Crystal, System, Theory, Remark, Change in work function on coating [eV]
bare Au(111), "ordered monolayer of the carboxylic acid C19H38O2 (R-COOH → RCOO* + ½ H2, R = octadecyl), 3.92 molecules per nm², 2 per cell", rev-vdW-DF2, this kind of calculation missed its lab check; such changes were mostly too negative; without the herringbone reconstruction, -0.76